Calculated properties

compound & case & functional & minimum H-W distance [Å] & Bader charge on the hydrogen solute [e] & expansion normal to the boundary relative to the clean boundary [Å] \\
\hline
H at the Σ3 (112)[11̄0] symmetric tilt grain boundary (coherent twin) in bcc W & interstitially segregated, 2.71 solute atoms per square nanometre & DFT-r2SCAN & 1.96 & -0.49 & 0.03 \\